[r2SCAN] SnPtCe (Pnma): E_form = -1.12 eV atom⁻¹
[r2SCAN+rVV10 shifted to the HSE06 gap] GaKRb2As2 (Ibam): n(0) = 2.61, high-frequency dielectric constant ε∞ = 6.81, real refractive index (589 nm) = 3.21, double refraction at long wavelengths = 0.127, birefringence at 589 nm = 0.147, direct absorption onset at α = 1 μm⁻¹ = 1.49 eV
[r2SCAN+rVV10] MoFr2O2S2 (C2/c): volume per atom = 28.9 A^3/atom
[r2SCAN] ZnBa3ON2 (P4/mmm): bulk modulus K = 64 GPa
[r2SCAN] Ga12AuLa4 (Im-3m): DOS(EF) (with SOC) = 0.33 per eV per atom
[r2SCAN] PuY3Rb4O8 (R-3m): volume per atom = 17.4 A^3/atom
[r2SCAN+rVV10] Ag5TeSe2 (I4/mmm): n(Se 4p) per atom summed over filled states = 4.8, mean energy of the filled selenium 4p states measured from the Fermi level = -3.09 eV
[r2SCAN+rVV10] Ba4OBr6 (P6_3mc): n(Ba 5p) per atom summed over filled states = 6.0, occupied Ba 5p band center relative to the valence band maximum = -11.00 eV, n(O 2p) per atom summed over filled states = 5.5, occupied O 2p band center relative to the valence band maximum = -0.22 eV, n(Br 4p) per atom summed over filled states = 5.8, occupied Br 4p band center relative to the valence band maximum = -1.46 eV
[r2SCAN+rVV10 shifted to the HSE06 gap] RhBa6P2Cl3 (C2/m): n(0) = 2.58, high-frequency dielectric constant ε∞ = 6.66, real refractive index (589 nm) = 3.60, double refraction at long wavelengths = 0.105, birefringence at 589 nm = 0.586, direct absorption onset at α = 1 μm⁻¹ = 2.05 eV
[r2SCAN+U] CsMgNpF6 (Imma): volume per atom = 17.0 A^3/atom
[r2SCAN] AlAg2AsS4 (P1): n(S 3p) per atom summed over filled states = 4.7, occupied S 3p band center relative to the valence band maximum = -3.06 eV
[r2SCAN+rVV10] CdCaSrBr6 (P-31c): minimum Cd–Br interatomic distance = 2.78 Å, minimum Ca–Br interatomic distance = 2.87 Å, minimum Sr–Br interatomic distance = 3.05 Å
[r2SCAN] Ga5Pd3Y2 (Ibam): Im ε_inter at ħω = 0.5 eV = 70, Im ε_inter at ħω = 0.75 eV = 64, Im ε_inter at ħω = 1 eV = 42, Im ε_inter at ħω = 1.25 eV = 27, Im ε_inter at ħω = 1.5 eV = 22, Im ε_inter at ħω = 2 eV = 14
[r2SCAN with spin–orbit coupling] Li2SnSe3·7H2O (P-1): SOC-induced valence-band spin splitting = 0.00 meV, spin-splitting parameter α of the valence band = 0.00 eV Å, energy separation of the spin-split conduction bands = 0.00 meV, linear spin-splitting coefficient of the conduction band = 0.00 eV Å
[HSE06] RuLiNaF6 (C2/c): calculated bandgap = 2.54 eV
[r2SCAN] RuRh6Pd (P4/mmm): real permittivity ε′ at 633 nm = -37, imaginary part of the dielectric function at 633 nm = 33
[r2SCAN+U] IrCrBiO6 (P4_2nm): E_form = -1.40 eV atom⁻¹
[r2SCAN] MgRhSi (Pnma): bulk modulus K = 138 GPa
[r2SCAN] Al2ZnPdRh2Zr3 (Amm2): elastic modulus c11 = 168 GPa, elastic modulus c12 = 139 GPa, elastic modulus c13 = 133 GPa, elastic modulus c22 = 220 GPa, elastic modulus c23 = 111 GPa, elastic modulus c33 = 226 GPa
[r2SCAN] BaZnAsH (P3m1): ab-plane hole mass = 0.52 m0, c-axis hole mass mh,c = 2.1 m0
[r2SCAN] CuMg9O10 (C2/m): density ρ = 3.94 g cm⁻³
[r2SCAN] Na4MgGe2S6 (C2): volume per atom = 21.3 A^3/atom
[r2SCAN shifted to the HSE06 gap] KBiCu2S3 (P-1): calculated absorption onset relative to the band gap = 0.12 eV, direct absorption onset at α = 10 μm⁻¹ = 2.10 eV, α_dir(589 nm) = 10 per μm, photovoltaic efficiency limit of a 0.5 μm film from direct optical transitions = 29.1 %
[r2SCAN] PdCaSeO6 (P312): electron density-of-states effective mass = 5.8 m0, Nc at room temperature = 3.5e+20 cm⁻³, splitting between the lowest and second-lowest conduction bands = 0.32 eV, hole eff. mass = 5.3 m0, effective hole mass for density of states calculations = 7.9 m0, VB effective density of states at room temperature = 5.6e+20 cm⁻³
[r2SCAN] Sn2GaZn2Ag7 (Cmmm), Sn-119 Mossbauer data: Sn Mössbauer isomer shift with respect to CaSnO3 or SnO2 = 2.19 mm/s, nuclear quadrupole splitting of Sn = -0.58 mm/s, Vzz(Sn) = 6.68 ×10²¹ V/m², EFG asymmetry (Sn) = 0.58
[r2SCAN] Fe2Rh3Al (Cmmm): reflectance dip wavelength = 480 nm, R_min at the reflectivity dip = 53 %
[r2SCAN] ZnNi2Y2 (Immm): intraband plasma frequency = 3.89 eV, rms band velocity at the Fermi level = 4.38 ×10⁵ m/s, interconnect figure of merit ρλ = 15.0 ×10⁻¹⁶ Ω m², lowest plasma frequency ωp = 2.83 eV, Drude plasma energy (maximum over directions) = 5.33 eV, resistivity scaling figure of merit ρλ for the best axis = 8.93 ×10⁻¹⁶ Ω m²
[r2SCAN] CaYGa6 (Pmm2): E_form = -0.44 eV atom⁻¹
[r2SCAN] SnK2S6O21 (P-3): electron density-of-states effective mass = 2.7 m0, Nc at room temperature = 1.1e+20 cm⁻³, splitting between the lowest and second-lowest conduction bands = 0.04 eV, effective hole mass for density of states calculations = 19 m0, VB effective density of states at room temperature = 2.1e+21 cm⁻³, energy offset between the first and second valence bands = 0.00 eV
[r2SCAN] Pd8Ti2P (Immm): minimum Pd–P interatomic distance = 2.26 Å, closest Pd–Pd contact distance = 2.68 Å, minimum Ti–Pd interatomic distance = 2.72 Å
[r2SCAN] RbAu3Ga2 (Pnma): Im ε_inter at ħω = 0.5 eV = 67, Im ε_inter at ħω = 0.75 eV = 56, Im ε_inter at ħω = 1 eV = 33, Im ε_inter at ħω = 1.25 eV = 29, Im ε_inter at ħω = 1.5 eV = 21, Im ε_inter at ħω = 2 eV = 18
[r2SCAN] Ni9ScCa2 (R-3m): average net Bader charge per Ca atom = 1.25 e, average net Bader charge per Sc atom = 1.66 e, average net Bader charge per Ni atom = -0.46 e